Formula, System, Method, Remark, Result
α-cristobalite SiO₂(101) with a single-silanol density of 4.9 nm⁻², "reaction O-SiH(NMe2)2* + OH → O-SiH(NMe2)(NMeCH2)* + H2O (hydrogen abstraction by a radical; following O-H* + SiH(NMe2)3 → O-SiH(NMe2)2* + HNMe2; the grafted Si is bonded to one O of the surface), calculated in a cell of 1.63 square nanometers", HSE06-D3(BJ)//r2SCAN+rVV10 with a ωB97M-V cluster correction, "not checked against measurements; an electron probably moves, or a bond changes, on adsorption; the surface has already gained unpaired spins", initial-state adsorption energy ΔE_ads (negative if energetically favourable) -1.47 eV
clean Ge(001) 2×1, "reaction PH3(g) → PH2* + H* (dissociative adsorption; PH2 goes to the B atom and H to the Ge atom) at the two atoms of one dimer (bare Ge and bare B), cell cross-section 2.56 nm² parallel to the surface", HSE06-D3(BJ)//r2SCAN+rVV10, not checked against measurements, "binding energy before reaction (negative if bound) -1.57 eV; reaction energy with the separated reactants as the zero of energy, to the product -1.66 eV; best-site reaction energy, separated reactants to product (best of the sites found) -1.92 eV"